Calculated properties

crystal  space group  theory  interband ε2 (0.5 eV)  interband ε2 (0.75 eV)  interband ε2 (1 eV)  interband ε2 (1.25 eV)  interband ε2 (1.5 eV)  interband ε2 (2 eV)
monoclinic Zr4PTe5  C2/m  r2SCAN+rVV10  15  11  13  11  18  17